1. amorphous multicomponent oxide with In, Ga and Zn cations in a mole ratio of 1:3:2, O atom (bonded to 1 In, 1 Ga and 1 Zn; 2.89 Å from the defect) at interstitial H (charge +1; as a hydroxyl; nearest metals Zn at 2.5 Å, In at 2.5 Å, Ga at 2.5 Å, Zn at 2.6 Å and In at 2.7 Å): HSE06 on r2SCAN geometries (remark: such values missed their lab check; a learned potential made the glass) ¹⁷O quadrupole coupling C_Q (eQV_zz/h) 5.67 MHz
2. gaseous SiEt, name: ethylsilicon: ωB97X-D3(BJ) Si–C distance (center to ligand) 1.890 angstrom
3. bixbyite-type In2O3(111) prehydroxylated with 3.4 OH/nm² in bridge sites, after uptake of 4.5 HCl/nm², cell area 1.78 nm²: r2SCAN+rVV10 (remark: a rebuilt layer, which a real surface needn't reach; from a provisional projection) baseline mean ICOHP per surviving O–In back bond, prior to modification, surface O that goes on to bond 1 added H -3.96 eV, bond-averaged ICOHP for intact back bonds from surface O with 1 added H to neighboring In, after modification -2.89 eV
4. gas-phase reaction PtI2 → PtI + I: ωB97M(2)//PBE0-D3(BJ) (remark: not checked against measurements; spin-orbit coupling is treated only roughly; the program warned about an electronic state) molar reaction enthalpy at 298 K 237.0 kJ mol⁻¹
5. unsupported (011) nanosheet comprising 8 cationic layers of orthorhombic Pca21-ZrO2, polar c axis, -3% in-plane biaxial strain, 1 OH⁻ on the P+ face and 1 H⁺ on the P− face per 36 Å²: r2SCAN+rVV10 (remark: not checked against measurements; it may have no barrier to the lower form; only metastable) mean bond length of oxygen with 3 cation neighbours on the negatively polarised face 2.13 angstrom, avg. O Bader charge (bound to 3 cations, negative polar face) -1.32 e, ⟨d(M–OH)⟩ for μ_2-OH on the P− face 2.26 angstrom, mean atoms-in-molecules (AIM) charge of OH shared by 2 cations on the negatively poled face -0.72 e
6. perovskite SrTiO3 with 7 Ba for Sr in 8 formula units, one quasi-random cell, stress-free, space group R3m: r2SCAN+rVV10 (remark: not checked against measurements) mean barium–ligand distance 2.824 angstrom, smallest nearest-neighbor distance around Ba 2.757 angstrom, effective coordination number (ECoN) of Ba 11.9, maximum barium offset with respect to its site in the ideal structure 0.10 angstrom, mean strontium–ligand distance 2.779 angstrom, smallest nearest-neighbor distance around Sr 2.690 angstrom
7. 3-atom titanium nucleus on α-cristobalite SiO2(101) bearing 4.9 single (non-geminal) silanols per nm², best structure from the search, no reaction with the substrate: PBEsol (remark: the same calculation in r2SCAN+rVV10 missed its lab check; rests on an intact structure that is metastable against reacting with the surface; the flat form isn't level) energy gain per atom on clustering of isolated adatoms (positive if clustering is favourable) 1.81 eV, formation energy per atom with respect to bulk metal 2.66 eV, energy released per atom on forming the adsorbed cluster from free gas-phase atoms (positive if exothermic) 3.16 eV
8. bare Co(0001), ordered monolayer of the amine C8H19N (R-NH2 → RNH2*, R = octyl), 5.44 molecules per nm², 2 per cell: BEEF-vdW on rev-vdW-DF2 geometries (remark: not checked against measurements) reaction energy per molecule relative to the uncoated surface and gas-phase molecules (negative = favorable) -0.77 eV, substrate work function before coating 5.14 eV
9. wurtzite AlN with 8.33% Y on the cation sublattice, the Y atoms filling neighboring basal planes in turn, Al44Y4N48 periodic cell, no epitaxial constraint, relaxed lattice: LDA low-frequency dielectric constant for E ⊥ c, clamped cell 8.92, static dielectric constant along c at fixed strain 10.21
10. amorphous multicomponent oxide with In, Ga and Zn cations in a mole ratio of 4:1:1, O atom (bonded to 3 In and 1 Ga at 1.85 to 2.34 Å), no defects, quench #1: LAK on r2SCAN geometries (remark: such values missed their lab check; a learned potential made the glass) ¹⁷O quadrupole coupling C_Q (eQV_zz/h) -2.40 MHz
11. electron attachment to an isolated Fe(CO)2(NO)2 molecule with dissociation into neutral Fe(CO)2(NO) and the NO⁻ anion: PBE0-D3(BJ)//ωB97X-D3(BJ) (remark: not checked against measurements) 0 K thermochemical limit for the reaction 1.65 eV
12. Al(CH3)3* + RuF5* → Al(CH3)3F* + RuF4* step on the (100) surface of RuAl with Al termination: optB88-vdW//rev-vdW-DF2 (remark: the same calculation in rev-vdW-DF2 missed its lab check; a lower minimum lies just before the saddle; DFT didn't follow the whole path) E_act vs. separately adsorbed reactants 0.28 eV
13. single Li atom on free-standing 1L 1H-MoS2 with one S vacancy in the upper face at ε = +4% (biaxial tension), saddle-point geometry for through-sheet diffusion: r2SCAN+rVV10 height above the mid-plane of the sheet -0.07 angstrom, Li Bader charge 0.81 e, atomic moment of lithium by Hirshfeld analysis 0.08 μB, net magnetic moment (spin) 3 μB, r_min(Li–Mo) 2.24 angstrom, r_min(Li–S) 2.25 angstrom
14. amorphous Al2O3 on amorphous InGaZnO4, Al atom (bonded to 5 O at 1.75 to 2.18 Å; 0.1 Å into the amorphous InGaZnO4 from the interface) in a stack: HSE06 ΔSCF (remark: atoms' shifts narrowly missed their lab check; one small model of the interface; the frozen core made Al's shifts 12% off in test molecules; the band offset between the layers probably has the wrong sign) Al 2p BE shift (reference: mean peak position inside the amorphous Al2O3 film) -0.97 eV
15. elementary step CH3CH2CH2CH3* → CH3CH2CH2CH2* + H* at the Al/Ni-terminated (110) surface of NiAl: optB88-vdW//rev-vdW-DF2 (remark: not checked against measurements) reaction energy E_rxn, non-interacting separate adsorbates 0.83 eV
16. gaseous SeF3, name: selenium trifluoride: ωB97M-V//ωB97X-D3(BJ) ΔE_relax (cation, neutral geometry → cation geometry) -2.50 eV, E(anion, optimized) − E(anion, neutral geometry) -0.55 eV